Calculated properties

As2CdK2Mg [P-4m2]; PBEsol; shear modulus (Hill average) 18.61 GPa; Young's modulus (Hill average) 46.00 GPa; elastic constant C11 69.96 GPa; elastic constant C12 9.55 GPa; elastic constant C13 16.05 GPa
Cu2Si [Fm-3m]; PET-OMat-S (machine-learned potential); shear modulus (Hill average) 40.16 GPa; Young's modulus (Hill average) 107.9 GPa; elastic constant C11 158.2 GPa; elastic constant C12 93.22 GPa; elastic constant C44 46.25 GPa; Poisson's ratio (Hill average) 0.344
CaMg6N6Sr2 [P-31m]; PET-OMAD-S (machine-learned potential); shear modulus (Hill average) 74.85 GPa; Young's modulus (Hill average) 178.5 GPa; highest zone-centre vibration of the computed cell 509.4 cm⁻¹; energy of mixing from SrMg2N2 and CaMg2N2 in the P-3m1 structure 7.438 meV/atom; Poisson's ratio (Hill average) 0.192; longitudinal speed of sound in a polycrystal 7.435 km/s
Cu3Sc4 [R-3m]; SevenNet-l3i5 (machine-learned potential); shear modulus (Hill average) 26.92 GPa; Young's modulus (Hill average) 73.07 GPa; elastic constant C11 119.1 GPa; elastic constant C12 70.44 GPa; elastic constant C13 69.41 GPa; elastic constant C33 112.3 GPa
IrPtGeSi [Pmc21]; MACE-MPA-0 (machine-learned potential); shear modulus (Hill average) 70.74 GPa; Young's modulus (Hill average) 187.0 GPa; Poisson's ratio (Hill average) 0.322; longitudinal speed of sound in a polycrystal 4.551 km/s; transverse speed of sound in a polycrystal 2.333 km/s; elastic Debye temperature 311.4 K
P2SSe2 [C2/m]; PET-OMAD-S+D3(BJ) (machine-learned potential) (remark: doubtful: it relaxed to a cell whose proportions differ from the given one's by over 8%); shear modulus (Hill average) 33.81 GPa; Young's modulus (Hill average) 80.43 GPa; Poisson's ratio (Hill average) 0.190
Al3AsNP [Imm2]; PBEsol; shear modulus (Hill average) 50.00 GPa; Young's modulus (Hill average) 128.9 GPa; Poisson's ratio (Hill average) 0.289; Vickers hardness (empirical estimate) 7.550 GPa; longitudinal speed of sound in a polycrystal 7.186 km/s
InB3AsPSb2 [P1]; PBEsol; shear modulus (Hill average) 65.57 GPa; Young's modulus (Hill average) 160.7 GPa; highest zone-centre vibration of the computed cell 660.2 cm⁻¹; energy of mixing from InB3P2Sb2 and InB3As2Sb2 in the C2 structure 0.741 meV/atom; Poisson's ratio (Hill average) 0.225; Vickers hardness (empirical estimate) 9.902 GPa
SiGeSe4O12 [P-1]; SevenNet-l3i5 (machine-learned potential); shear modulus (Hill average) 25.13 GPa; Young's modulus (Hill average) 62.40 GPa; highest zone-centre vibration of the computed cell 806.7 cm⁻¹; Poisson's ratio (Hill average) 0.241; longitudinal speed of sound in a polycrystal 4.340 km/s; transverse speed of sound in a polycrystal 2.534 km/s
TaW3Mo4 [Pmmm]; PBEsol; shear modulus (Hill average) 134.3 GPa; Young's modulus (Hill average) 348.8 GPa; Poisson's ratio (Hill average) 0.299; longitudinal speed of sound in a polycrystal 5.629 km/s; transverse speed of sound in a polycrystal 3.016 km/s; elastic Debye temperature 400.5 K
In3MgNi2Rh2 [Fmmm]; MACE-MPA-0 (machine-learned potential); shear modulus (Hill average) 43.08 GPa; Young's modulus (Hill average) 115.8 GPa; highest zone-centre vibration of the computed cell 268.1 cm⁻¹; energy of mixing from RhNiMg2 and RhNiIn2 in the P4/mmm structure -46.80 meV/atom; Poisson's ratio (Hill average) 0.344; longitudinal speed of sound in a polycrystal 4.495 km/s
Li4Sb2Sr [R-3m]; PET-OMat-S (machine-learned potential); shear modulus (Hill average) 23.97 GPa; Young's modulus (Hill average) 56.69 GPa; elastic constant C11 74.36 GPa; elastic constant C12 14.01 GPa; elastic constant C13 8.25 GPa; elastic constant C33 60.18 GPa